First-principles data

TaIr on 6H-SiC(0001) was studied in DFT (r2SCAN), where its interface energy equals 0.13 J/m².
Within r2SCAN+SOC, Mn$_{2}$Pt$_{9}$Zn (P4/mmm, no. 123) is found to have a magnetic anisotropy constant of -0.48 MJ/m³ and a magnetic anisotropy energy of -0.27 meV per magnetic atom.
BaDyFe4O7 (P21) was studied in DFT (r2SCAN), where its Curie temperature without 4f moments equals 95 K, its mean field temperature without 4f moments equals 334 K, its magnon bandwidth equals 64 meV, its spin wave stiffness equals 282 meV Å² and its exchange stiffness equals 0.62 pJ/m.
Within r2SCAN+U+rVV10, Cl$_{6}$CoFr$_{2}$ (Fm-3m, no. 225) is found to have an energy above hull of 71 meV/atom, a density of 4.44 g/cm³ and a formation energy with spin-orbit coupling of -1.350 eV/atom.
Bi$_{2}$F$_{8}$Mn (C2/m, no. 12) was studied in r2SCAN+SOC, where its orbital moments (spins along [0.97 −0.02 1], Mn) equals 0.002 μB and its orbital moments (spins along [0 1 0.10], Mn) equals 0.002 μB.
SrIn2N2 (P63/mmc) was studied in HSE06+SOC, where its undoped Seebeck coefficient (c, 900 K) equals -152 μV/K.
Cu3Ag2Au2 (C2/m) was studied in DFT (r2SCAN), where its field gradient Vzz (Au) equals 1.99 ×10²¹ V/m², its field gradient's asymmetry (Au) equals 0.12, its quadrupole coupling size (Au) equals 26.4 MHz and its highest NQR line (Au) equals 13.2 MHz.
Within DFT (r2SCAN), In$_{2}$La$_{4}$Mg (R-3m, no. 166) is found to have a Neel temperature of 53 K, a mean field temperature of 170 K and a Curie Weiss temperature of 165 K.
Within DFT (r2SCAN), Fe$_{4}$Hf$_{5}$Ir (P4/mmm, no. 123) is found to have a field gradient Vzz (Ir) of -8.50 ×10²¹ V/m², a field gradient's asymmetry (Ir) of 0.54, a quadrupole coupling size (Ir) of 168 MHz and a highest NQR line (Ir) of 87.9 MHz.
The 197Au Mössbauer spectrum of YAu4Bi (P6/mmm) was studied in DFT (r2SCAN), where its quadrupole splitting (Au) equals 1.26 mm/s, its field gradient Vzz (Au) equals 11.9 ×10²¹ V/m² and its field gradient's asymmetry (Au) equals 0.00.
Within DFT (r2SCAN), Al$_{3}$O$_{7}$SrY (Cmm2, no. 35) (remark: signs depend on the cell's orientation) is found to have an ions' part of the Pockels coefficient (r42) of -0.01 pm/V.
Na$_{2}$O$_{3}$S (P-3, no. 147) (at 300 kelvin) was studied in DFT (r2SCAN), where its lattice thermal conductivity (a) equals 1.5 W/(m K), its lattice thermal conductivity (b) equals 1.5 W/(m K) and its lattice thermal conductivity (c) equals 1.1 W/(m K).
Within DFT (r2SCAN), GeIr$_{2}$Mg (P4/mmm, no. 123) is found to have a quadrupole coupling size (Ir) of 279 MHz and a highest NQR line (Ir) of 151 MHz.
Cu$_{2}$Se$_{4}$W (P-42m, no. 111) was studied in r2SCAN+rVV10 and r2SCAN, where its hole polaron mass equals 1.1 m_e.
A neutral vacancy on the Ti sublattice (VTi) in O$_{17}$Pb$_{15}$Ti (Pmm2, no. 25) (Ti-rich limit) was studied in r2SCAN+rVV10, where its unrelaxed formation energy equals 16.14 eV.
Within hybrid DFT (HSE06), a pair made of a H interstitial and an O self-interstitial (H$_\text{i}$–O$_\text{i}$) in baddeleyite-type HfO$_{2}$ is found to have a net spin moment (charge +3) of 0 μB, a net spin moment (charge +1) of 0 μB, a net spin moment (charge -1) of 0 μB and a net spin moment (charge -3) of 0 μB.
a NbAs(001) [I4$_{1}$md]/GaN(110) [F-43m] junction was studied in r2SCAN+rVV10, where its interface dipole equals -0.12 eV.
B$_{6}$Ba$_{7}$BiO$_{18}$ (R-3, no. 148) was studied in DFT (r2SCAN), where its computed least direct gap equals 0.48 eV and its computed band gap with spin-orbit coupling equals 0.41 eV.
amorphous W$_{0.78}$Ca$_{0.22}$ was studied in DFT (r2SCAN) (remark: a learned potential made the glass; the density missed its lab check), where its mean coordination by solid-angle shells equals 12.187 and its mean bond length by solid-angle shells equals 3.068 Å.
Ba6IrTe2I3 (C2/m) was studied in r2SCAN+rVV10, where its computed band gap equals 0.00 eV.
BiCuSe$_{3}$Sr (P2$_{1}$/m, no. 11) was studied in r2SCAN+SOC (remark: The undoped crystal's own electrons and holes change the coefficient by 10 μV/K or more up to 10¹⁸ per cm³ at 300 K, up to 10¹⁹ at 600 K and up to 10²⁰ at 900 K, and the second set's often at heavier doping and lower temperature too. Those values, of which some even have their sign reversed, hang on the gap, and on giving electrons and holes the same relaxation time. r2SCAN usually makes a gap too narrow. HSE06 gives these bands a gap of 0.93 eV), where its undoped Seebeck coefficient (third, 300 K) equals -93 μV/K.
amorphous As$_{0.18}$Sb$_{0.39}$Te$_{0.43}$ was studied in r2SCAN with HSE06's shift (remark: a learned potential made the glass; this method failed a lab check: Tauc gap, between like materials), where its computed Tauc gap equals 0.677 eV.
A neutral vacancy on the Mo sublattice (VMo) in beta-Mn-type Al$_{2}$CMo$_{3}$ (Mo-rich limit) was studied in DFT (r2SCAN), where its unrelaxed formation energy equals 2.29 eV.
MgSe$_{4}$Ti$_{2}$ (C2/m, no. 12) was studied in r2SCAN+SOC, where its orbital moments (spins along [−0.17 0 1], Ti) equals -0.023 μB.
Fe$_{3}$Ge$_{4}$IrLa$_{2}$ (P-4m2, no. 115) was studied in DFT (r2SCAN), where its field gradient Vzz (Ir) equals -0.84 ×10²¹ V/m² and its field gradient's asymmetry (Ir) equals 0.90.
Within DFT (r2SCAN), Ag$_{2}$F$_{8}$Sr (I422, no. 97) is found to have a rms displacement along one axis at 0 K (Ag) of 0.042 Å, a rms displacement along one axis at 0 K (Sr) of 0.044 Å and a rms displacement along one axis at 0 K (F) of 0.074 Å.
Within r2SCAN+rVV10, the 197Au Mössbauer spectrum of Rb4AuOBr (I4mm) is found to have a quadrupole splitting (Au) of -0.11 mm/s, a field gradient Vzz (Au) of -1.04 ×10²¹ V/m² and a field gradient's asymmetry (Au) of 0.00.
CrNi$_{3}$Rh$_{2}$ (C2/m, no. 12) was studied in DFT (r2SCAN), where its volume equals 12.2 Å³/atom.
MnPt$_{6}$Ti (P6$_{3}$/mmc, no. 194) was studied in DFT (r2SCAN), where its field gradient's asymmetry (Mn) equals 0.09.
AcCoIrO$_{6}$ (P312, no. 149) was studied in r2SCAN+SOC, where its orbital moments (spins along c, Ir) equals -0.011 μB, its orbital moments (spins along c, O) equals 0.016 μB, its orbital moments (spins along [1 −1 0], Co) equals 0.015 μB, its orbital moments (spins along [1 −1 0], Ir) equals 0.027 μB and its orbital moments (spins along [1 −1 0], O) equals 0.011 μB.
Within r2SCAN with HSE06 band edges, a Ba self-interstitial (Ba$_\text{i}$) in β-Ba$_{2}$O$_{4}$Ti (in the growth limit that most favours this defect) (remark: further charges may be stable) is found to have a formation energy with Fermi level at valence band top (charge +2) of -5.19 eV, a formation energy with Fermi level at valence band top (charge +1) of -0.96 eV and a formation energy with Fermi level at valence band top (charge 0) of 4.43 eV.
Within DFT (r2SCAN), a random alloy of Gd0.5Y0.5NbO4 (C2/c) is found to have a net spin moment of 0.00 μB/atom.